First-principles data

When the reaction La-O-H* + SiH(NMe2)3 → La-O-SiH(NMe2)2* + HNMe2 (next cycle's ligand exchange; following O-H* + LaCp3 → O-La(C5H5)2* + CpH and then O-La(C5H5)2* + H2O → O-La(C5H5)(OH)* + CpH and then O-La(C5H5)(OH)* + H2O → O-La(OH)2* + CpH; the grafted La is bonded to two O and two OH of the surface) on (101)-oriented alpha-cristobalite SiO2 with a silanol number of 4.9 OH/nm2 (all single silanols) (in-plane supercell area of 1.63 nm²) is calculated with HSE06-D3(BJ)//r2SCAN+rVV10 (remark: the reference surface relaxed to a lower form; the starting fragment isn't quite the equation's), the calculated thin-slab band gap including surface states before the reaction is 6.65 eV, the vacuum-aligned highest occupied eigenvalue of the initial slab is -7.89 eV, the E_LUMO of the slab vs. vacuum (before the step) is -1.24 eV, the calculated thin-slab band gap with surface states for the product surface after any gaseous product has desorbed is 5.38 eV, the highest occupied orbital energy E_HOMO of the reacted slab (vacuum level at zero, any gaseous product desorbed) is -6.02 eV and the post-reaction slab LUMO (vs. vacuum, any volatile product removed) is -0.64 eV.
When the etch step (*Ge)GeBr3 + Br2(g) → *GeBr + GeBr4(g) (Br2 breaking the last Ge-Ge back bond) on Ge(111), with one H on each top Ge atom (1.25 nm² cell) is calculated with HSE06-D3(BJ)//r2SCAN+rVV10 (remark: its k-points omit Γ, so the gap may be too wide), the calculated band gap of the thin slab before the reaction step, including surface states is 1.82 eV, the pre-reaction highest occupied energy level of the slab with respect to vacuum is -5.46 eV, the energy of the lowest unoccupied state of the initial slab, referenced to vacuum is -3.64 eV, the calculated E_LUMO − E_HOMO of the reacted thin slab (surface states counted, any gas product removed) is 1.82 eV, the highest occupied orbital energy ε_HOMO of the slab relative to E_vac (post-step, any volatile product removed) is -5.16 eV and the E_LUMO of the reacted slab (E_vac = 0, any gas product removed) is -3.34 eV.
We ran HSE06-D3(BJ)//r2SCAN+rVV10 on the reaction O-SnCl3* + H2O → O-SnCl2(OH)* + HCl (co-reactant's ligand exchange; following O-H* + SnCl4 → O-SnCl3* + HCl; the grafted Sn is bonded to one O and one OH of the surface) on amorphous InGaZnO4 surface with 6.9 OH groups per square nanometer (in-plane supercell area of 1.16 nm²) (remark: one patch of a glass that a learned potential made) and found that its calculated thin-slab band gap including surface states before the reaction is 3.31 eV, its vacuum-aligned highest occupied eigenvalue of the initial slab is -8.23 eV, its E_LUMO of the slab vs. vacuum (before the step) is -4.92 eV, its calculated thin-slab band gap with surface states for the product surface after any gaseous product has desorbed is 3.33 eV, its highest occupied orbital energy E_HOMO of the reacted slab (vacuum level at zero, any gaseous product desorbed) is -7.75 eV and its post-reaction slab LUMO (vs. vacuum, any volatile product removed) is -4.42 eV.
When the etch step (*Ge)2(*GeH)Si(OH) + HCl(g) → (*Ge)2SiCl(OH) + *GeH2 (HCl breaking the Si-Ge dimer bond) on Si0.5Ge0.5(100), with OH on each dimer's Si and H on its Ge, on alternate sides of the row (at the Si that starts bonded to O at 1.66, Ge at 2.39, Ge at 2.39 and Ge at 2.46 Å, whose 2.46 Å bond breaks, 1.22 nm² cell) is calculated with HSE06-D3(BJ)//r2SCAN+rVV10 (remark: its k-points omit Γ, so the gap may be too wide; one random arrangement of the alloy), the calculated band gap of the thin slab before the reaction step, including surface states is 1.89 eV, the pre-reaction highest occupied energy level of the slab with respect to vacuum is -4.99 eV, the energy of the lowest unoccupied state of the initial slab, referenced to vacuum is -3.10 eV, the calculated E_LUMO − E_HOMO of the reacted thin slab (surface states counted, any gas product removed) is 1.92 eV, the highest occupied orbital energy ε_HOMO of the slab relative to E_vac (post-step, any volatile product removed) is -5.08 eV and the E_LUMO of the reacted slab (E_vac = 0, any gas product removed) is -3.15 eV.